1. Ti4S5O (C2): AM05+U (remark: doubtful: it includes the strain energy of another functional's geometry) energy of mixing from Ti2O3 and Ti2S3 in the Immm structure 85.15 meV/atom
2. Ti₂SO₂ (C2): LDA (remark: doubtful: it includes the strain energy of another functional's geometry) energy of mixing from Ti2O3 and Ti2S3 in the Immm structure 205.2 meV/atom